DFT results

Calculations on amorphous Sb33Ge32Te35 with r2SCAN+rVV10 (remark: a learned potential made the glass) yield a density of 5.732 g/cc, an E-modulus of 30.9 GPa, a mean coordination number (MCN) of 3.07, a mean bond length ⟨d⟩ of 2.740 angstrom and an energy of formation from the elements of 0.0886 eV per atom.
With r2SCAN meta-GGA, we obtain for amorphous Fe70P11B10Si9 (remark: a learned potential made the glass) a density of 6.870 g/cc, a mean coordination number (MCN) of 11.9, a mean bond length ⟨d⟩ of 2.503 angstrom and an energy of formation from the elements of -0.0957 eV per atom.
With r2SCAN meta-GGA, we obtain for Co₀.₅₄Fe₀.₁₇Ta₀.₀₈B₀.₂₁ amorphous alloy (remark: a learned potential made the glass) a density of 9.266 g/cc, a mean coordination number (MCN) of 12.2, a mean bond length ⟨d⟩ of 2.454 angstrom and an energy of formation from the elements of -0.0224 eV per atom.
With r2SCAN with HSE06's shift, we obtain for amorphous Al65B35 oxide (remark: a learned potential made the glass) a calculated optical band gap (Tauc) of 6.34 eV and an index of refraction (n) for 633 nm light of 1.623.